Calculated properties

* H8 Pb1 Si1 in Amm2: r2SCAN density of states within about 0.2 eV of the Fermi level 0.136 states/eV per atom
* F6 Li1 Pt1 in R-3, ε = +1% along [0001], all other strain components zero: PBE density of states within about 0.2 eV of the Fermi level 1.019 states/eV per atom, energy relative to the unstrained cell -0.116 meV/atom, uniaxial stress, positive in tension 0.459 GPa